First-principles data

TaNbNi2Al4 in Cm (at 10 GPa) was studied in RPBE, where its density of states N(E) averaged over approximately E_F ± 0.2 eV equals 0.774 states/eV per atom. Ni4InGe in P-6m2 was studied in PW91, where its density of states N(E) averaged over approximately E_F ± 0.2 eV equals 0.622 states/eV per atom. Within r2SCAN, TiCrN in P3m1 (in the TiWN lattice) (remark: doubtful) is found to have a density of states N(E) averaged over approximately E_F ± 0.2 eV of 0.482 states/eV per atom and an average Fermi velocity of 3.256 10⁵ m/s. Within PBE, CsInMoS4 in F-43m (in the CsLiMoS4 lattice) is found to have a density of states N(E) averaged over approximately E_F ± 0.2 eV of 0.760 states/eV per atom. MoVSe4 in P-6m2 (in the MoVS4 lattice) was studied in rev-vdW-DF2, where its density of states N(E) averaged over approximately E_F ± 0.2 eV equals 0.474 states/eV per atom, its degree of spin polarisation around E_F equals -8.30 % and its largest atomic spin magnetic moment equals 0.285 μB. Pb2BiNbO6 in P4/mmm was studied in PBEsol, where its density of states N(E) averaged over approximately E_F ± 0.2 eV equals 0.190 states/eV per atom. Within PBEsol, ZnB4Pb in Pmmm is found to have a density of states N(E) averaged over approximately E_F ± 0.2 eV of 0.250 states/eV per atom. Within optB88-vdW, ZrMoSe3Te in P3m1 (-1.6% biaxial strain in the (0001) plane) is found to have a density of states N(E) averaged over approximately E_F ± 0.2 eV of 0.456 states/eV per atom, an E(ε) − E(0) of 5.131 meV per atom and a ⟨σ_∥⟩ (tension positive) of -1.865 GPa. Ta2WGe6 in C222 was studied in LDA, where its density of states N(E) averaged over approximately E_F ± 0.2 eV equals 0.312 states/eV per atom. face-centered cubic Ir (at p = 12 GPa) was studied in TPSS, where its density of states N(E) averaged over approximately E_F ± 0.2 eV equals 0.862 states/eV per atom and its average Fermi velocity equals 8.269 10⁵ m/s. CoNi2Pt in P2/m (on the lattice of CoNi2Cu) was studied in PBEsol, where its density of states N(E) averaged over approximately E_F ± 0.2 eV equals 1.198 states/eV per atom, its average Fermi velocity equals 2.929 10⁵ m/s, its degree of spin polarisation around E_F equals -64.30 % and its largest atomic spin magnetic moment equals 1.629 μB. PtNi3GeSi3 in Pm was studied in LAK, where its density of states N(E) averaged over approximately E_F ± 0.2 eV equals 0.271 states/eV per atom. Within LDA, Ti5C2N3 in R-3m ((0001) in-plane biaxial strain of -1%) is found to have a density of states N(E) averaged over approximately E_F ± 0.2 eV of 0.303 states/eV per atom, an E(ε) − E(0) of 3.847 meV per atom and a ⟨σ_∥⟩ (tension positive) of -6.769 GPa. Fe2PtPd in Cmmm was studied in WC, where its density of states N(E) averaged over approximately E_F ± 0.2 eV equals 0.638 states/eV per atom, its average Fermi velocity equals 4.456 10⁵ m/s, its degree of spin polarisation around E_F equals -45.24 % and its largest atomic spin magnetic moment equals 2.932 μB. Sn4Ge3 in C2/m was studied in LDA (VWN), where its density of states N(E) averaged over approximately E_F ± 0.2 eV equals 0.477 states/eV per atom. TiNbN2 in P4/mmm ((110) in-plane biaxial strain of +0.8%) was studied in PBEsol, where its density of states N(E) averaged over approximately E_F ± 0.2 eV equals 0.474 states/eV per atom, its E(ε) − E(0) equals 2.661 meV per atom and its ⟨σ_∥⟩ (tension positive) equals 6.082 GPa.